When gaseous CH2(SiCl3)2 (name: bis(trichlorosilyl)methane) is calculated with ωB97X-D3(BJ), the partial charge per Cl atom (Hirshfeld) is -0.08 e, the partial charge per Si atom (Hirshfeld) is 0.35 e and the Hirshfeld charge summed over the atoms of the CH$_2$ moiety is -0.15 e.